Formula & Space group & System & Method & Remark & Result \\
\hline
Pb$_3$Mn$_3$P$_2$TeO$_{14}$ & P321 & point defect N$_{P}$, 1 in 4 & PBEsol+DMFT & not the ground state & largest lasting moment of a d shell in the paramagnet 4.842 μB; largest instantaneous moment of a d shell 4.858 μB \\
orthorhombic CuGeO$_3$ & Pmma & point defect Te$_{Ge}$, 1 in 6 & PBEsol+DMFT & not the ground state & largest lasting moment of a d shell in the paramagnet 0.907 μB; largest instantaneous moment of a d shell 0.963 μB \\
CoNi$_2$Cu (1 1 0) surface & P4/mmm & 5.2 Å film & PBEsol+DMFT & - & largest lasting moment of a d shell in the paramagnet 1.661 μB; largest instantaneous moment of a d shell 1.880 μB \\
Li$_2$Ta$_3$N$_5$ & C2/m & point defect Nb$_{Ta}$ (site 2 of 3), 16.7% Nb & PBEsol+DMFT & - & largest lasting moment of a d shell in the paramagnet 0.062 μB; largest instantaneous moment of a d shell 1.565 μB \\
LaNiCuSi2 & - & (100) film, about 8 Å thick (on the ordered crystal's own axes) & PBEsol+DMFT & - & largest lasting moment of a d shell in the paramagnet 0.055 μB; largest instantaneous moment of a d shell 0.993 μB; mass enhancement of the quasiparticles 1.054 \\
Fe$_{13}$Ge$_3$ & Pm$\bar{3}$m & point defect Ga$_{Fe}$ (site 4 of 4), 1 in 26 & PBEsol+DMFT & - & largest lasting moment of a d shell in the paramagnet 2.273 μB; largest instantaneous moment of a d shell 2.556 μB \\
tetragonal Heusler FeRh$_2$Sn & - & point defect v$_{Fe}$ (q = 0), 32-atom cell & PBEsol+DMFT & - & largest lasting moment of a d shell in the paramagnet 2.878 μB; largest instantaneous moment of a d shell 3.012 μB \\
tellurantimony (Sb$_2$Te$_3$) & - & point defect Mn$_{Sb}$, 1 in 14 & PBEsol+DMFT & - & largest lasting moment of a d shell in the paramagnet 4.718 μB; largest instantaneous moment of a d shell 4.751 μB \\
CaCr$_2$HfO$_6$ & R3 & point defect v$_{O}$ (q = 0) (4-fold site), 40-atom cell & PBEsol+DMFT & - & largest lasting moment of a d shell in the paramagnet 3.716 μB; largest instantaneous moment of a d shell 3.808 μB \\
CoPt$_2$Ni (11$\bar{2}$0) surface & R$\bar{3}$m & 4.0 Å film & PBEsol+DMFT & - & largest lasting moment of a d shell in the paramagnet 1.867 μB; largest instantaneous moment of a d shell 1.997 μB \\
Co$_4$Ni (1 0 0) surface & C2/m & 3.5 Å film & PBEsol+DMFT & - & largest lasting moment of a d shell in the paramagnet 1.417 μB; largest instantaneous moment of a d shell 1.806 μB; mass enhancement of the quasiparticles 3.600 \\
ScTi$_2$Co$_3$ & P4/mmm & point defect Ir$_{Co}$ (13-fold site), 1 in 12 & PBEsol+DMFT & - & largest lasting moment of a d shell in the paramagnet 0.480 μB; largest instantaneous moment of a d shell 1.620 μB \\
SrPd$_3$Au$_2$ & P6/mmm & - & PBEsol+DMFT & - & largest lasting moment of a d shell in the paramagnet 0.031 μB; largest instantaneous moment of a d shell 0.576 μB \\
FeCoNi2 & P-3m1 & (11-20) surface, 4.9 Å film & PBEsol+DMFT & - & largest lasting moment of a d shell in the paramagnet 2.779 μB; largest instantaneous moment of a d shell 2.908 μB \\
LaCoGeN & P4/nmm & - & PBEsol+DMFT & - & largest lasting moment of a d shell in the paramagnet 0.160 μB; largest instantaneous moment of a d shell 1.399 μB; mass enhancement of the quasiparticles 1.287 \\
melilite-type Ba$_2$CuGe$_2$O$_7$ (1 0 0) surface & - & 4.2 Å film & PBEsol+DMFT & - & largest lasting moment of a d shell in the paramagnet 0.967 μB; largest instantaneous moment of a d shell 0.995 μB \\
Sb$_4$Te$_3$ & R$\bar{3}$m & vanadium replacing Sb (6-fold site), 1 in 16 & PBEsol+DMFT & - & largest lasting moment of a d shell in the paramagnet 3.192 μB; largest instantaneous moment of a d shell 3.370 μB \\
Fe$_2$RuIr$_8$ & C2/m & - & PBEsol+DMFT & not the ground state & largest lasting moment of a d shell in the paramagnet 1.247 μB; largest instantaneous moment of a d shell 2.176 μB; mass enhancement of the quasiparticles 1.697 \\
BaFe$_2$Si$_2$ (1 0 1) surface & I4/mmm & 3.8 Å film & PBEsol+DMFT & - & largest lasting moment of a d shell in the paramagnet 1.630 μB; largest instantaneous moment of a d shell 2.192 μB; mass enhancement of the quasiparticles 3.700 \\
SrFeGa$_4$ & Pmma & - & PBEsol+DMFT & - & largest lasting moment of a d shell in the paramagnet 0.768 μB; largest instantaneous moment of a d shell 1.853 μB \\
LaFeCuAl$_5$ & C2 & - & PBEsol+DMFT & - & largest lasting moment of a d shell in the paramagnet 0.534 μB; largest instantaneous moment of a d shell 1.736 μB; mass enhancement of the quasiparticles 1.374 \\
MgFeAlO$_4$ & Imma & - & PBEsol+DMFT & - & largest lasting moment of a d shell in the paramagnet 4.721 μB; largest instantaneous moment of a d shell 4.747 μB \\
ZrVSi2O7 & C2 & neutral Cu interstitial, 33-atom cell & PBEsol+DMFT & - & largest lasting moment of a d shell in the paramagnet 2.920 μB; largest instantaneous moment of a d shell 2.995 μB \\
Mn$_3$Fe$_2$Ge$_3$ & P6$_3$/mcm & - & PBEsol+DMFT & - & largest lasting moment of a d shell in the paramagnet 2.730 μB; largest instantaneous moment of a d shell 3.104 μB \\